Compound, Symmetry, Case, Functional, Remark, Result
Zn2InAl3O8, Cm, "neutral missing aluminum atom (site 2 of 3), 28-atom cell", r²SCAN, -, net μ_spin per cell 3 Bohr magnetons; highest spin magnetic moment among all atomic sites 0.481 Bohr magnetons
K4ZnAs2, R-3m, "aluminum-for-zinc substitution, 1 in 4", GGA-PBEsol, "doubtful: the moment doesn't fit the electron count, so bands are partly filled on this k-mesh", net μ_spin per cell 0.750 Bohr magnetons; highest spin magnetic moment among all atomic sites 0.029 Bohr magnetons
ordered Sn0.5Si0.5C, P6_3mc, "neutral missing tin atom, 32-atom cell", WC, "doubtful: the moment doesn't fit the electron count, so bands are partly filled on this k-mesh", net μ_spin per cell 0.964 Bohr magnetons; highest spin magnetic moment among all atomic sites 0.547 Bohr magnetons
SrSnF4, R-3m, "oxygen-for-fluorine substitution (next to 3 Sn and 1 Sr), 1 in 16", GGA-PBEsol, -, net μ_spin per cell 1 Bohr magnetons; highest spin magnetic moment among all atomic sites 0.223 Bohr magnetons
ordered Sn0.5Si0.5O2, Cmmm, "neutral missing tin atom, 24-atom cell", GGA-PBEsol, "doubtful: the moment doesn't fit the electron count, so bands are partly filled on this k-mesh", net μ_spin per cell 1.407 Bohr magnetons; highest spin magnetic moment among all atomic sites 0.137 Bohr magnetons
ordered In0.5Al0.5N, P3m1, "neutral missing indium atom (site 3 of 3), 36-atom cell", PW91, "doubtful: the moment doesn't fit the electron count, so bands are partly filled on this k-mesh", net μ_spin per cell 2.859 Bohr magnetons; highest spin magnetic moment among all atomic sites 0.264 Bohr magnetons
Hf3N4, I41/amd, "Bi substituting for Hf (4-fold site), 1 in 12", LAK, doubtful, net μ_spin per cell 0.000 Bohr magnetons; highest spin magnetic moment among all atomic sites 0.000 Bohr magnetons
RbMgBO3, P63/mmc, "Ge substituting for B, 1 in 6", PBEsol+D3, -, net μ_spin per cell 1 Bohr magnetons; highest spin magnetic moment among all atomic sites 0.439 Bohr magnetons
Ba2ZrSnO6, Fm-3m, "vanadium-for-zirconium substitution, 1 in 4", GGA-PBE, -, net μ_spin per cell 0.998 Bohr magnetons; highest spin magnetic moment among all atomic sites 0.984 Bohr magnetons
MnIn2O4, I4_1/amd, "fluorine-for-oxygen substitution, 1 in 16", GGA-PBE, doubtful, net μ_spin per cell 0.052 Bohr magnetons; highest spin magnetic moment among all atomic sites 4.008 Bohr magnetons
stannite-type copper cobalt tin sulfide, -, "neutral cobalt-on-copper antisite defect, 32-atom cell", r²SCAN, "doubtful: the moment doesn't fit the electron count, so bands are partly filled on this k-mesh", net μ_spin per cell 2.222 Bohr magnetons; highest spin magnetic moment among all atomic sites 2.060 Bohr magnetons
SnF4 (tin(IV) fluoride), I4/mmm, "gallium-for-tin substitution, 1 in 5", r2SCAN+D3(BJ)-ATM, -, net μ_spin per cell 1 Bohr magnetons; highest spin magnetic moment among all atomic sites 0.248 Bohr magnetons
CsPbI3, I4/mcm, "S substituting for I (4-fold site), 16.7% S", WC, doubtful, net μ_spin per cell 0.000 Bohr magnetons; highest spin magnetic moment among all atomic sites 0.000 Bohr magnetons
WS2 (tungsten disulfide), P6_3/mmc, "iron-for-tungsten substitution, 1 in 8", GGA-PBE, -, net μ_spin per cell 2 Bohr magnetons; highest spin magnetic moment among all atomic sites 1.903 Bohr magnetons
Cu2ZnHfS4, I-4, "Co substituting for Cu (site 1 of 2), 1 in 8", PBEsol+U, -, net μ_spin per cell 2 Bohr magnetons; highest spin magnetic moment among all atomic sites 1.971 Bohr magnetons
β-silicon nitride, -, "neutral nitrogen self-interstitial, 28-atom cell", GGA-PBEsol, -, net μ_spin per cell 1 Bohr magnetons; highest spin magnetic moment among all atomic sites 0.197 Bohr magnetons
Zr3Si3N8, R3, "sulfur-for-nitrogen substitution (next to 3 Zr), 6.25% S", GGA-PBE, "doubtful: the moment doesn't fit the electron count, so bands are partly filled on this k-mesh", net μ_spin per cell 0.676 Bohr magnetons; highest spin magnetic moment among all atomic sites 0.083 Bohr magnetons
LiH2N, C2, "neutral H vacancy (site 1 of 2), 32-atom cell", revPBE, -, net μ_spin per cell 1 Bohr magnetons; highest spin magnetic moment among all atomic sites 0.822 Bohr magnetons
GeSi11, Pmm2, "neutral missing silicon atom (site 6 of 7), 24-atom cell", HSEsol, doubtful, net μ_spin per cell 0.499 Bohr magnetons; highest spin magnetic moment among all atomic sites 0.080 Bohr magnetons
Ge2Sc2Te5, P-3m1, "neutral hydrogen interstitial defect, 36-atom cell", r²SCAN, -, net μ_spin per cell 1 Bohr magnetons; highest spin magnetic moment among all atomic sites 0.659 Bohr magnetons
InAlBN3, Cm, "neutral missing nitrogen atom (site 5 of 6), 36-atom cell", GGA-PBEsol, -, net μ_spin per cell 1 Bohr magnetons; highest spin magnetic moment among all atomic sites 0.095 Bohr magnetons
ordered Ge0.5Si2.5N4, I-4, "neutral missing silicon atom (site 1 of 2), 28-atom cell", LAK, -, net μ_spin per cell 4 Bohr magnetons; highest spin magnetic moment among all atomic sites 0.512 Bohr magnetons
Ga2AlInO6, R3, "Cd substituting for Ga (site 2 of 2), 1 in 8", r²SCAN, -, net μ_spin per cell 1 Bohr magnetons; highest spin magnetic moment among all atomic sites 0.096 Bohr magnetons
In5GaN6, P3m1, "neutral missing indium atom (site 2 of 5), 36-atom cell", GGA-PBE, -, net μ_spin per cell 3.059 Bohr magnetons; highest spin magnetic moment among all atomic sites 0.601 Bohr magnetons
perovskite potassium magnesium fluoride, -, "neutral lithium interstitial defect, 40-atom cell", r²SCAN, doubtful, net μ_spin per cell 0.298 Bohr magnetons; highest spin magnetic moment among all atomic sites 0.004 Bohr magnetons
ordered Hf0.25Zr0.75O2, I-42m, "neutral copper interstitial defect, 24-atom cell", GGA-PBEsol, -, net μ_spin per cell 0.999 Bohr magnetons; highest spin magnetic moment among all atomic sites 0.263 Bohr magnetons
wurtzite magnesium telluride, -, "antimony-for-tellurium substitution, 1 in 18", r²SCAN, -, net μ_spin per cell 0.998 Bohr magnetons; highest spin magnetic moment among all atomic sites 0.251 Bohr magnetons
Y3SiN4Br, P-43m, "hafnium-for-yttrium substitution, 1 in 12", GGA-PBE, doubtful, net μ_spin per cell 0.992 Bohr magnetons
ceria (CeO2), -, "neutral missing oxygen atom, 24-atom cell", LAK, -, net μ_spin per cell 2 Bohr magnetons; highest spin magnetic moment among all atomic sites 0.301 Bohr magnetons
HfZrO4, I41/a, "neutral Li interstitial, 24-atom cell", GGA-PBEsol, -, net μ_spin per cell 1 Bohr magnetons; highest spin magnetic moment among all atomic sites 0.156 Bohr magnetons
BiSb3Se3Te3, Cm, "neutral missing antimony atom (site 1 of 3), 30-atom cell", PBE+D3(BJ), doubtful, net μ_spin per cell 0.014 Bohr magnetons; highest spin magnetic moment among all atomic sites 0.001 Bohr magnetons
MnS (manganese sulfide), R-3m, "antimony-for-sulfur substitution, 1 in 14", r²SCAN, -, net μ_spin per cell 1 Bohr magnetons; highest spin magnetic moment among all atomic sites 4.354 Bohr magnetons